Calculated properties

When Ba₂SrZr₂Nb₂O₁₂ (space group R3̄m, #166) is calculated with LDA (remark: doubtful: it includes the strain energy of another functional's geometry), the alloy formation enthalpy from the R3̄m parent compounds Sr₃Zr₂Nb₂O₁₂ and Ba₃Zr₂Nb₂O₁₂ is -1.928 meV atom⁻¹.